First-principles data

r²SCAN+rVV10 predicts that R-3m RbDyO2(10-14) on I-42d SiO2(110) has a shortest interfacial contact distance of 1.60 angstrom.